Simulation summary

amorphous HfO2 with an OH density of 6.7 per nm², holding the product of O-H* + MoOF4 → O-MoOF3* + HF, H2 adsorbed, 1.19 nm² supercell
functional: transition-state theory on optB88-vdW//r2SCAN+rVV10
remark: not checked against measurements; one patch of a glass that a learned potential made; the precursor's own reaction is doubtful
log10 of the rate constant of molecular desorption in s⁻¹ (150 °C): 12.9
log10 of the rate constant of molecular desorption in s⁻¹ (250 °C): 12.9
log10 of the rate constant of molecular desorption in s⁻¹ (350 °C): 12.9
log10 of the rate constant of molecular desorption in s⁻¹ (450 °C): 12.9